DFT results

MgVRu2 (space group P4/mmm) was studied in HISS, where its electronic density of states near the Fermi level (within about 0.2 eV) equals 0.413 states/eV per atom and its ⟨v$_F$⟩ equals 5.537 10⁵ m/s.
Ag$_2$AuGaLa$_4$ (10-10) (space group No. 166) (7.6-Å-thick slab) was studied in SG4, where its electronic density of states near the Fermi level (within about 0.2 eV) equals 1.130 states/eV per atom.
Within DFT-PBEsol, Ti4MnCo5 (space group P4/mmm) is found to have an electronic density of states near the Fermi level (within about 0.2 eV) of 0.769 states/eV per atom, a near-E$_F$ spin polarization of 23.58 %, a G$_H$ of 77.32 GPa, a Young's modulus (Voigt–Reuss–Hill average) of 203.6 GPa, a c$_{11}$ of 275.6 GPa and a c$_{12}$ of 151.5 GPa.
Within vdW-DF2, PRhTa (001) (space group No. 62) (10.7-Å-thick slab) is found to have an electronic density of states near the Fermi level (within about 0.2 eV) of 0.810 states/eV per atom.
Within DFT-PBEsol, AlAu$_6$Y (010) (space group No. 12) (6.5-Å-thick slab) is found to have an electronic density of states near the Fermi level (within about 0.2 eV) of 0.366 states/eV per atom.
Al$_6$Sc$_2$Y (space group No. 191) was studied in DFT-PBEsol, where its electronic density of states near the Fermi level (within about 0.2 eV) equals 0.384 states/eV per atom, its G$_H$ equals 67.40 GPa, its Young's modulus (Voigt–Reuss–Hill average) equals 159.5 GPa, its c$_{11}$ equals 188.3 GPa, its c$_{12}$ equals 51.25 GPa and its c$_{13}$ equals 43.44 GPa.
CoFe$_3$NiPt (110) (space group No. 99) (5.6-Å-thick slab) was studied in DFT-PBEsol, where its electronic density of states near the Fermi level (within about 0.2 eV) equals 0.905 states/eV per atom and its highest spin moment of any atom equals 3.040 Bohr magnetons.
Within DFT-PBEsol, In$_2$Ni (010) (space group No. 70) (7.0-Å-thick slab) is found to have an electronic density of states near the Fermi level (within about 0.2 eV) of 0.576 states/eV per atom.